DFT results

In experiments on NaO4Cl (Cmcm), the formation enthalpy is -383.3 kJ/mol (298 K). Calculations on NaO4Cl [P4_2/nmc] with GGA-PBEsol yield an energy of formation of -0.63 eV per atom. With GGA-PBEsol, we obtain for Hf2TeSe [P-6m2] an energy of formation of -0.92 eV per atom.